DFT results

DFT-HSE06 run on diamond cubic Si (Fd-3m), Bi on Si's site next to Te on Si's site, charge 0, spin 1/2, about C3v symmetry, nucleus: Bi with 3 Si at 2.62 to 2.63 Å and 1 Te at 3.21 Å, part of the defect, 3.99 Å from the atom with the most spin (remark: probably depends on the cell's size; rough, as it's sensitive to the k-mesh; the isotropic part lacks core polarization) finished: Fermi contact hyperfine coupling of ²⁰⁹Bi = -60.6 MHz, b for ²⁰⁹Bi (A∥ = a + 2b) = 3.32 MHz